Crystal	Symmetry	Functional	Formation enthalpy [eV/atom]
KLiMgO2 (potassium lithium magnesium oxide)	C2/m	r2SCAN	-2.13
full-Heusler TiMn2Ge	Fm-3m	PBEsol	-0.41